DFT results

Fe₃Ta₇B₈ in P6/mmm by r2SCAN → optical absorption per unit volume of a small spherical particle in water between 400 and 700 nm 12 μm²/μm³, optical absorption per unit volume of a small spherical particle in water between 700 and 1350 nm 4.1 μm²/μm³
LaAu2Sn2 in I4/mmm by r2SCAN → optical absorption per unit volume of a small spherical particle in water between 400 and 700 nm 14 μm²/μm³, optical absorption per unit volume of a small spherical particle in water between 700 and 1350 nm 4.5 μm²/μm³
Mg5In2Si2 in Cmce by r2SCAN → optical absorption per unit volume of a small spherical particle in water between 400 and 700 nm 10 μm²/μm³, optical absorption per unit volume of a small spherical particle in water between 700 and 1350 nm 3.0 μm²/μm³
GaPdSc₂ in Fm3̄m by r2SCAN → optical absorption per unit volume of a small spherical particle in water between 400 and 700 nm 18 μm²/μm³, optical absorption per unit volume of a small spherical particle in water between 700 and 1350 nm 12 μm²/μm³
Co₄Mn₃V in I4/mmm by r2SCAN → optical absorption per unit volume of a small spherical particle in water between 400 and 700 nm 10 μm²/μm³, optical absorption per unit volume of a small spherical particle in water between 700 and 1350 nm 3.3 μm²/μm³
Zn₂BaGe₂ in I4/mmm by r2SCAN → optical absorption per unit volume of a small spherical particle in water between 400 and 700 nm 11 μm²/μm³, optical absorption per unit volume of a small spherical particle in water between 700 and 1350 nm 4.3 μm²/μm³
Ni₈P in I4/mmm by r2SCAN → optical absorption per unit volume of a small spherical particle in water between 400 and 700 nm 16 μm²/μm³, optical absorption per unit volume of a small spherical particle in water between 700 and 1350 nm 3.4 μm²/μm³
AuMn₂C in P6₃/mmc by r2SCAN → optical absorption per unit volume of a small spherical particle in water between 400 and 700 nm 16 μm²/μm³, optical absorption per unit volume of a small spherical particle in water between 700 and 1350 nm 3.9 μm²/μm³
CaLa2Ir2 in P4/mbm by r2SCAN → optical absorption per unit volume of a small spherical particle in water between 400 and 700 nm 12 μm²/μm³, optical absorption per unit volume of a small spherical particle in water between 700 and 1350 nm 3.9 μm²/μm³
Ba2Bi2O5 in P4/mmm by r2SCAN → optical absorption per unit volume of a small spherical particle in water between 400 and 700 nm 7.9 μm²/μm³, optical absorption per unit volume of a small spherical particle in water between 700 and 1350 nm 1.8 μm²/μm³
Ni₄Nb₉Ge in I4/mcm by r2SCAN → optical absorption per unit volume of a small spherical particle in water between 400 and 700 nm 11 μm²/μm³, optical absorption per unit volume of a small spherical particle in water between 700 and 1350 nm 3.1 μm²/μm³
RhSi in Pnma by r2SCAN → optical absorption per unit volume of a small spherical particle in water between 400 and 700 nm 7.1 μm²/μm³, optical absorption per unit volume of a small spherical particle in water between 700 and 1350 nm 4.5 μm²/μm³